Computed values

formula, space group, system, method, calculated band gap [eV], experiment
AlCaH6Na, F-43m, with the lattice vectors of NaSrAlH6, hybrid DFT (HSE06), 3.2, -
S2Zr, P63mc, -, DFT (r2SCAN), 1.3, S2Zr (P-3m1): band gap = 1.82 eV
Cs2Se3Ti, Cmcm, with the lattice vectors of Cs2ZrSe3, DFT (LDA), 1.1, -
Al4AsIn2P5, P3m1, -, B3PW91, 2.2, -
Ba2SrZr3O9, P3m1, -, hybrid DFT (HSE06), 4.8, -
ClHHg, P1, -, SG4, 1.8, -
Cd3Se2Sn3Te4, C2/m, -, MS-B86bl, 0.0, -
C3SSe2Y6, C2/m, -, HISS, 0.7, -
CuHfZr4, P4/mmm, -, LDA (VWN), 0.0, -
GaSiO3, P-31m, +2.25% shear strain between [0001] and [11-20], DSH, 7.0, -
CdGeIn2O6, R-3, with the lattice vectors of CdIn2SnO6, M06, 2.4, -
As4Ru, P-1, -, mBEEF, 0.7, -
Hf3P4, I-43d, -, HISS+SOC, 0.0, -
InTi3, I4/mmm, uniaxially strained by +1% along [001], rSCAN, 0.0, -
PbSeTe2Zn2, Cm, -, DFT (PBEsol), 0.9, -
Zn2Al2O5, Ima2, -, DFT (r2SCAN), 2.9, -